DFT results

- Rb3Mn2S4 (C2/c): r2SCAN+rVV10 total magnetic moment per atom 0.0 μB/atom
- Li2MnSnO4 (I-4m2): r2SCAN+U total magnetic moment per atom 0.0 μB/atom
- rubidium tetrachlorocuprate (P4/mmm): r2SCAN+rVV10 total magnetic moment per atom 0.0 μB/atom
- NiCu (Pmmn): r²SCAN total magnetic moment per atom 0.0 μB/atom
- Sr3Al2NbO9 (P-3m1): r²SCAN total magnetic moment per atom 0.0 μB/atom
- Hf3Co8In (P3m1): r²SCAN total magnetic moment per atom 0.9 μB/atom
- chromium diarsenide (C2/m): r²SCAN total magnetic moment per atom 0.0 μB/atom
- Co2TiIn (P4/mmm): r²SCAN total magnetic moment per atom 0.0 μB/atom
- NaFe(PO4)F (Pbcn): r2SCAN+U total magnetic moment per atom 0.0 μB/atom
- Li3Y2NpSe6 (C2/m): r²SCAN total magnetic moment per atom 0.3 μB/atom
- Cs3MnF5 (I4/mcm): r2SCAN+U total magnetic moment per atom 0.0 μB/atom
- Ti4CoRh (P4/mmm): r²SCAN total magnetic moment per atom 0.0 μB/atom
- Zr2CoCuZn (P21/m): r²SCAN total magnetic moment per atom 0.0 μB/atom
- Ce6NbO12 (R-3): r2SCAN+U total magnetic moment per atom 0.3 μB/atom
- AgCuVO4 (I-4): r2SCAN+U total magnetic moment per atom 0.0 μB/atom
- C8H20Br2CoN4O4 (P21/c): r2SCAN+rVV10 total magnetic moment per atom 0.0 μB/atom
- Ca5LaMg4 (P4/mmm): r²SCAN total magnetic moment per atom 0.0 μB/atom
- Ag3RuCl2F6 (C2/m): r²SCAN total magnetic moment per atom 0.0 μB/atom
- LiGdPt4 (F-43m): r²SCAN total magnetic moment per atom 1.2 μB/atom
- La2NiRhO6 (P21/c): r2SCAN+U total magnetic moment per atom 0.0 μB/atom
- Ta2MoSe4S2 (P3m1): r2SCAN+rVV10 total magnetic moment per atom 0.2 μB/atom
- CuCr2Se4 (Fd-3m): r²SCAN total magnetic moment per atom 0.8 μB/atom; vs observed: saturation moment per atom = 0.706 μB (spinel, 4 K)
- Nb2NiS4 (C2/m): r²SCAN total magnetic moment per atom 0.0 μB/atom
- Y2MnNpO8 (C2/m): r²SCAN total magnetic moment per atom 0.0 μB/atom
- Ca2NiIr3 (R-3m): r²SCAN total magnetic moment per atom 0.1 μB/atom
- BaSr2Ca4 (P3m1): r²SCAN total magnetic moment per atom 0.0 μB/atom
- RbCuMoBr6 (C2): r2SCAN+U+rVV10 total magnetic moment per atom 0.0 μB/atom
- Ra2CrPaO6 (Fm-3m): r2SCAN+U total magnetic moment per atom 0.0 μB/atom
- Mn2FeI6 (C2/m): r2SCAN+U+rVV10 total magnetic moment per atom 0.0 μB/atom
- MnFe2 (I4/mmm): r²SCAN total magnetic moment per atom 0.0 μB/atom
- MnTeS (R-3m): r2SCAN+rVV10 total magnetic moment per atom 0.0 μB/atom
- LaCo2Ga (Pmma): r²SCAN total magnetic moment per atom 0.0 μB/atom